Simulation summary

Crystal & Space group & Theory & Zn 3d electron count per atom (filled states) & Band center ε_3d − EF of occupied Zn states [eV] \\
\hline
Zn2RuPa & P2_1/m, #11 & r2SCAN & 9.9 & -7.35 \\